Computed values

Formula & Symmetry & Case & Theory & Defect formation energy [eV] \\
\hline
trigonal hafnium zirconium titanium selenide Hf₂ZrTiSe₈ & P3m1 & neutral missing Se atom (site 1 of 8), 36-atom simulation cell, with respect to the elemental phases & rev-vdW-DF2 & 3.74 \\